In4PAs3 (Amm2)
functional: r2SCAN
theoretical density: 5.342 g/cc
mean NN distance: 2.604 Å
a: 4.283 Å
b-axis length: 8.568 Å
c-axis lattice parameter: 12.11 Å
average In-site bond length (4 nearest neighbors): 2.623 Å

TiPt3Se6Te2 (P3m1)
functional: r2SCAN+D3(BJ)
theoretical density: 8.410 g/cc
mean NN distance: 2.568 Å
a: 3.780 Å
c-axis lattice parameter: 21.74 Å
average Ti-site bond length (6 nearest neighbors): 2.606 Å